Calculated properties

Within DFT (HSE06), ZrV$_2$O$_6$ (No. 8) is found to have a HSE06 starting-point band gap for G0W0 of 2.75 eV.